1. 4H-SiC, complex formed by a vanadium dopant on a Si site and a P dopant on a Si site, 4H polytype, charge 0, spin 1, on the quasi-cubic site of Si and the quasi-cubic site of Si, about C1 symmetry, nucleus: Si with 4 C at 1.84 to 1.90 Å, 3.09 Å from the atom with the most spin: DFT-HSE06 (remark: the isotropic part lacks core polarization) ²⁹Si a_iso -17.5 MHz, axial component b of the ²⁹Si hyperfine tensor (A∥ = a + 2b) -0.87 MHz
2. excess Sn atom in non-crystalline Ta3N5, mean over the most stable site of each cell: DFT-r2SCAN (remark: not checked against measurements; a learned potential made the glass) transition level (+2/+4) above Ev 1.12 eV
3. B1 MgO, H_{i}–Li_{Mg} center, charge 0, Cs symmetry, local vibrational mode: the highest of 2, mainly a stretch of O-H: PBEsol at r2SCAN's lattice (remark: rough, as the stretch pulls hard on its neighbours) harm. freq. 3217 cm⁻¹
4. indium gallium oxide (amorphous, 3 In per 1 Ga), In atom (bonded to 6 O; 2.65 Å from the defect) at interstitial H (charge -1; as a hydroxyl; nearest metals In at 2.3 Å, In at 2.4 Å, In at 2.7 Å, In at 2.9 Å and In at 2.9 Å): LAK on r2SCAN geometries (remark: such values missed their lab check, which had only other elements; a learned potential made the glass; metals trap two of the electrons, and in HSE06 such forms are almost never as stable as charge +1) ¹¹⁵In nuclear quadrupole coupling constant (C_Q) -96 MHz
5. TiO2(110) (rutile, clean surface), C atom (in C5HF6O2; bonded to O and 2 C; one of 2 alike) of reacted hexafluoroacetylacetone (enol) (split into C5HF6O2 (on Ti) and H (on O)), at a coverage of 0.87/nm²: r2SCAN+rVV10 (remark: other products may be lower) interatomic distance between bonded C and O atoms 1.26 Å, C-C bond length (min) 1.39 Å, longest C–C bond 1.54 Å, height along the surface normal, measured from the adsorbate-free slab's topmost heavy atom 1.7 Å
6. cuprite (Cu2O), V_{O}–N_{O} center, charge -1, Cs but nearly C3v symmetry, local vibrational mode: the 3rd highest of 3: DFT-r2SCAN (remark: its lab check passed, but had no case like this; the structure may be metastable in r2SCAN) isotopic shift in harmonic frequency on replacing the defect's ¹⁴N with ¹⁵N -17.2 cm⁻¹
7. amorphous SiO2 bearing 4.1 OH groups per square nanometer, surface O atom (bonded to Si, and to Si of the adsorbate; 0.5 Å below the adsorbate-free surface's top heavy atom; one of 3 alike) beside the adsorbed product of the step O-H* + (O)2Si(OEt)2* → (O)3Si(OEt)* + EtOH (earlier: Si(OEt)4 binds at O-H and loses OEt as EtOH, then the grafted group loses OEt as EtOH to another O-H), at a coverage of 0.69/nm²: r2SCAN ΔSCF on r2SCAN+rVV10 geometries (remark: its lab check passed, but had no case like this; one small patch, and a learned potential made the glass; the surface is metastable, as it has a lower form; the product may have lower forms) O 1s core ionization energy (relative to the vacuum level of the surface with no adsorbate, calibrated using one experimental peak) 538.18 eV, O 1s binding energy shift relative to the substrate peak -0.02 eV, initial-state component of the O 1s binding energy shift with respect to the substrate line -0.07 eV, screening component of the substrate-referenced oxygen 1s binding-energy shift 0.05 eV
8. AlV2C in No. 194, Sc_{Al}: RPBE on r2SCAN geometries (remark: not checked against measurements) heat of solution of scandium (references: bulk Sc and bulk Al) 0.94 eV
9. clean monoclinic WO3(001) surface, etch step CF4(g) → CF3 (on 1 O) + F (on 1 W) (CF4 breaking its C-F bond), surface unit cell of 1.08 nm²: rev-vdW-DF2//r2SCAN+rVV10 (remark: not checked against measurements) adsorption energy before reaction (negative if bound) -0.25 eV, reaction energy from the separated reactants to the product -0.35 eV
10. RuAl(110)/Pca2_1-Hf0.5Zr0.5O2(001)/RuAl(110) heterostructure under short-circuit boundary conditions, 8 cation planes thick, ordered alloy, CsCl-type RuAl strained to fit the film, abrupt single-domain model, polarization counted from cubic fluorite, with 1/2 O removed and 1/2 F added for each outermost cation at its top interface: r2SCAN+rVV10 (remark: not checked against measurements; such voltages were far off in lab checks, mostly with the wrong sign) built-in potential difference at zero D field (electron SBH, top minus bottom) 0.18 V
11. solid C4N4S4Si (SMILES S=C=N[Si](N=C=S)(N=C=S)N=C=S), molecular crystal, space group I41/a, 8 formula units per primitive cell: r2SCAN+rVV10//rev-vdW-DF2 (remark: the same calculation in rev-vdW-DF2 missed its lab check on differences between like compounds; melting and decomposition are ignored; a very soft mode may overstate the entropy and pressure) log₁₀(P_sat/Pa) at 25 °C -0.5, log₁₀(P_sat/Pa) at 75 °C 2.2, log₁₀(P_sat/Pa) at 125 °C 4.3, sublimation temperature at 1 Torr vapor pressure 346 K
12. SiCl4(ads) → SiCl3(ads) + Cl(ads) on WSi2(112) (tetragonal, Si termination, O precoverage 2.4 nm⁻²), 1.24 nm² surface supercell: harmonic transition-state theory on r2SCAN+rVV10//rev-vdW-DF2 (remark: the same calculation in rev-vdW-DF2 missed its lab check on clean surfaces' barriers; the layer rearranges into a lower form than its reference; the layer has a lower arrangement that the search missed; counts from the reactant's rearranged layer; the top may be too high, as its layer is in a higher form than the reactant's) log₁₀ of the forward rate constant kf (s⁻¹) at 200 °C 1.8, log₁₀ of the forward rate constant kf (s⁻¹) at 300 °C 3.7, log₁₀ of the forward rate constant kf (s⁻¹) at 400 °C 5.0
13. vitreous GeO2, reaction Ge-O + CH3OH → Ge-OCH3 + H-O of one molecule with one Ge-O bond, local geometry of one site selected for a low transition state: Ge–O 1.77 Å, Ge–O–Ge 124°, 4 O nearest neighbours at the attacked Ge, 2 Ge at the leaving O: transition-state theory on r2SCAN+rVV10 (remark: not checked against measurements; a learned potential made the glass; other bonds change too; no tunnelling or back reaction) log10 of the rate in s⁻¹, normalized per bond, at the equilibrium gas loading for 1 bar and 400 °C 6.2, log10 of the rate in s⁻¹, normalized per bond, at the equilibrium gas loading for 1 bar and 900 °C 5.5
14. hafnon (HfSiO4), Zn_{Hf}, net spin moment: 1 μB for charge -1, 0 μB for charge -2: HISS + one-dimensional multiphonon theory with HSE06 coupling (remark: one charge is never the lowest (negative U); the carrier changes its orbital on the way; from an extrapolated curve; other routes probably dominate; such values missed their lab check badly, and real capture can be far faster) direct MPE hole capture cross section at 300 K (initial charge -2) 3e-15 cm²
15. an O vacancy with added NH near the interface of amorphous SiO2 on amorphous InGaZnO4, 2.2 Å into the amorphous InGaZnO4 from interface 1: DFT-HSE06 (remark: one site in one model; the passivant doesn't stay bonded at the defect; includes a wider rearrangement of the stack; an unsure charge correction; this method missed its lab check) (+5/0) charge transition level above the VBM of amorphous InGaZnO4 1.62 eV
16. production of CF3⁻ plus Mn(CO)4 by dissociative attachment of a free electron to vapor-phase Mn(CF3)(CO)4: r2SCAN-D4//ωB97X-D3(BJ) (remark: not checked against measurements; a ground state's spin is unsure) 0 K thermochemical limit for the reaction 1.09 eV
17. indium zinc oxide (amorphous, 1 In per 3 Zn), Zn atom (bonded to 4 O; 2.44 Å from the defect) at interstitial H (charge +1; as a hydroxyl; nearest metals Zn at 2.4 Å, Zn at 2.4 Å, Zn at 2.6 Å, In at 2.6 Å and In at 2.9 Å): DFT-r2SCAN (remark: not checked against measurements; a learned potential made the glass; without the cell's charged background, about 0.2 eV higher per unit of positive charge; with the core hole its sign may differ) initial-state ΔBE(Zn 1s) vs. the Zn mean in the defect-free film 0.43 eV, initial-state contribution to the Zn 1s binding energy shift, referenced to the same atom with no defect present 0.17 eV
18. CH3CH2OH* → CH2CH2OH* + H* on Ru(0001) with 1.9 chd per nm², 1.59 nm² cell, chd: 1,3-cyclohexadiene: rev-vdW-DF2 C-H separation at the saddle point for the dissociating bond 1.52 Å, TS imaginary mode frequency with a frozen slab (absolute value) 979 cm⁻¹, net Bader charge of the adsorbate at the transition state -0.19 e, E_ZPE(TS) − E_ZPE(IS) -0.15 eV
19. PdSi in No. 62, rearranged defect that replaces one Pd with C: DFT-PBEsol (remark: not checked against measurements; a lower pair with a displaced host atom isn't counted) E_f − E_f,min for C sites, Pd-rich limit bounded by zero native defect formation energy 0.00 eV, E_f − E_f,min for C sites, Si-rich limit bounded by zero native defect formation energy 0.00 eV, formation energy relative to the most stable C site, at the midpoint of the chemical potential range 0.00 eV
20. gaseous SbCl2(NHtBu), name: (tert-butylamido)dichloroantimony: B2GP-PLYP-D3(BJ)//ωB97X-D3(BJ) (remark: not checked against measurements) vertical ionization energy 9.07 eV, electron affinity E(optimized neutral) − E(optimized anion) 1.45 eV, vertical electron detachment energy of the anion 2.73 eV
21. reaction SiF3N(CH3)2* → N(CH3)2* + SiF3* on Mo/Si-terminated tetragonal MoSi2(110): r2SCAN+rVV10//rev-vdW-DF2 (remark: not checked against measurements) ΔrE for separately adsorbed species -0.27 eV
22. TaN in No. 187, diffusion of interstitial vanadium: DFT-r2SCAN Bader charge on V at the saddle point 0.75 e, transition-state vanadium magnetic moment 0 μ_B, relaxation volume at the saddle point 20.5 Å³, minimum V-N distance at the transition state 1.70 Å, minimum V-Ta distance at the transition state 2.15 Å
23. transport of a substitutional W atom with an accompanying vacancy on the Ni sublattice along the Σ3 (112)[1-10] symmetric tilt grain boundary of CsCl-prototype NiAl: RPBE (remark: not checked against measurements) segregation energy relative to the same defect in bulk NiAl (negative = favourable) -0.44 eV
24. isolated Sn adatom at the A step of stepped Ti(0001) (square microfacet): transition-state theory on r2SCAN+rVV10 with PBEsol's prefactor (remark: this method missed its lab check on barriers) hopping rate per path along the step edge, at its foot, at 25 °C 1.3e+08 s⁻¹, hopping rate per path along the step edge, at its foot, at 100 °C 8.6e+08 s⁻¹, hopping rate per path along the step edge, at its foot, at 250 °C 7.5e+09 s⁻¹, hopping rate per path along the step edge, at its foot, at 400 °C 2.5e+10 s⁻¹